Calculated properties

InGaO3 II by a fit to the RPA's screening (on r2SCAN's bands) -> range-separation parameter 1.45 Å⁻¹
GaSiO3 in P-31m by a fit to the RPA's screening (on r2SCAN's bands) -> range-separation parameter 1.41 Å⁻¹
HgZn3Te4 in Pmn2_1 by a fit to the RPA's screening (on r2SCAN's bands) -> range-separation parameter 1.15 Å⁻¹
La3Zn3Ge2SbO14 in P321 by a fit to the RPA's screening (on r2SCAN's bands) -> range-separation parameter 1.40 Å⁻¹
Cd5Te4Se in P3m1 by a fit to the RPA's screening (on r2SCAN's bands) -> range-separation parameter 1.13 Å⁻¹
NaBiO2 in C2/c by a fit to the RPA's screening (on r2SCAN's bands) -> range-separation parameter 1.26 Å⁻¹
thallium(I) orthoborate (Tl3BO3) in P6_3/m by a fit to the RPA's screening (on r2SCAN's bands) -> range-separation parameter 1.18 Å⁻¹
stannite Cu2ZnGeS4 in I-42m by a fit to the RPA's screening (on r2SCAN's bands) -> range-separation parameter 1.28 Å⁻¹
CdAlSbS in Pca2_1 by a fit to the RPA's screening (on r2SCAN's bands) -> range-separation parameter 1.17 Å⁻¹
Cs2MgBr4 in I4/mmm by a fit to the RPA's screening (on r2SCAN's bands) -> range-separation parameter 1.19 Å⁻¹
HgZn3O4 in Pmn21 by a fit to the RPA's screening (on r2SCAN's bands) -> range-separation parameter 1.29 Å⁻¹
Li2BaTe2 in P-3m1 by a fit to the RPA's screening (on r2SCAN's bands) -> range-separation parameter 1.11 Å⁻¹
TlO(OH) in Pmn2_1 by a fit to the RPA's screening (on r2SCAN's bands) -> range-separation parameter 1.32 Å⁻¹
BiAl7Si16O42(O2)3 in P1 by a fit to the RPA's screening (on r2SCAN's bands) -> range-separation parameter 1.38 Å⁻¹
Sr2SiS4 in P2_1/m by a fit to the RPA's screening (on r2SCAN's bands) -> range-separation parameter 1.27 Å⁻¹
CaNb2O6 in Pbcn by a fit to the RPA's screening (on r2SCAN's bands) -> range-separation parameter 1.41 Å⁻¹